wurtzite AlN (No. 186), carbon-carbon pair (C_{N}–C_{N}), charge +3, spin 1/2, about Cs symmetry, nucleus: Al with 4 N at 1.87 to 1.91 Å, 3.8 Å from the atom with the most spin, mean of 2 alike by HSE06 (remark: the isotropic part lacks core polarization) -> isotropic ²⁷Al hyperfine coupling a 4.69 MHz, axial ²⁷Al hyperfine coupling b (A∥ = a + 2b) 0.41 MHz